Simulation summary

Calculations on rearranged OH-terminated amorphous InGaZnO<sub>4</sub> with 3.4 OH/nm² replaced by F (1.16 nm² cell) with r2SCAN+rVV10 (remark: from a provisional projection; one patch of a glass that a learned potential made) yield a mean ICOHP of the intact Ga–O back bonds before modification, for surface Ga bonded to 1 F of the added atoms of -6.31 eV and a final-state average ICOHP of the unbroken back bonds to O of surface Ga atoms having 1 added F neighbors of -6.38 eV. Calculations on α-quartz SiO2(0001) with 9.7 geminal silanols per nm², after adsorbing 2.8 HF per nm² (1.44 nm² cell) with r2SCAN+rVV10 (remark: from a provisional projection) yield a mean ICOHP of the intact Si–O back bonds before modification, for surface Si bonded to 1 F of the added atoms of -8.92 eV and a final-state average ICOHP of the unbroken back bonds to O of surface Si atoms having 1 added F neighbors of -9.12 eV. With r2SCAN+rVV10, we obtain for initially adsorbate-free monoclinic HfO<sub>2</sub>(001) (restructured, HF uptake of 8.5 molecules nm⁻²) (1.05 nm² cell) (remark: a rebuilt layer, which a real surface needn't reach; from a provisional projection) a mean ICOHP of the intact Hf–O back bonds before modification, for surface Hf bonded to 2 F of the added atoms of -5.44 eV and a final-state average ICOHP of the unbroken back bonds to O of surface Hf atoms having 2 added F neighbors of -4.37 eV.